Compound; System; Method; Remark; Result
pristine W(110); "reaction Al(iBu)3 → C12H26Al* + H* (by C-H scission; Al(iBu)3 = triisobutylaluminium) at a full inhibitor layer of butanethiol (bound by BuSH → C4H9S* + ½ H2; 6.1 per nm²), less one molecule per cell,, supercell area of 1.48 nm²"; rev-vdW-DF2//r²SCAN+rVV10; "not checked against measurements; an unconfirmed saddle; the reference layer relaxed to a lower form"; "transition-state energy (relative to the separated reactants) 0.67 eV; activation barrier (from the adsorbed state) 1.32 eV; shift of the transition-state energy by the inhibitor (inhibited less uninhibited surface, each at its best site) 2.86 eV"
(101)-oriented α-cristobalite SiO2 capped with 4.9 Cl atoms per nm² of surface; reaction Mo(PhEt)2 → Mo(PhEt)* + PhEt (Mo(PhEt)2 = bis(ethylbenzene)molybdenum), supercell area of 1.63 nm²; optB88-vdW//r²SCAN+rVV10; not checked against measurements; reaction energy (from the separated reactants to the separated products) 2.00 eV
H-covered Ru(0001) (1 ML, fcc sites); bis(cyclopentadienyl)ruthenium adsorbed, 1.01 nm² supercell, gas pressure 10 Pa; transition-state theory on rev-vdW-DF2//r²SCAN+rVV10; "not checked against measurements; another reaction may be faster"; log10 of the equilibrium fractional coverage by the intact molecule, ignoring reactions (250 °C) -7.8
pristine Cu(111); "bis(ethylcyclopentadienyl)ruthenium adsorbed on a full inhibitor layer of butyltrihydroxysilane (bound by Si(nBu)(OH)3 → SiC4H11O3* + ½ H2; 5.4 per nm²), 1.48 nm² supercell, gas pressure 10 Pa"; transition-state theory on optB88-vdW//r²SCAN+rVV10; "not checked against measurements; the reference layer relaxed to a lower form; with estimated vibrations"; log10 of the equilibrium fractional coverage by the intact molecule, ignoring reactions (250 °C) -8.5